trigonal LuScSe2 (P-3m1, #164)
functional: PET-OMat-S (machine-learned potential)
enthalpy of formation: -1.6 eV atom⁻¹

RbAgC2 (P4/mmm)
functional: DFT-r2SCAN
enthalpy of formation: 0.3 eV atom⁻¹